DFT results

## diamond cubic silicon [#227], gallium at a substitutional site next to gold at a substitutional site, charge -2, atom: Au with 3 Si at 2.36 Å and 1 Ga at 2.61 Å, part of the defect
PBEsol ΔSCF on r²SCAN geometries results
remark: such values missed their lab check, which had only other elements; the reference defect: the ground state's spin is unsure; one k-point can split like atoms by about 0.3 eV; the frozen core may make Au's shifts too large; less sure, as charge may have moved towards the hole
Au 4f core-level binding energy shift relative to substitutional Au on the Si site in charge state -1: -0.58 eV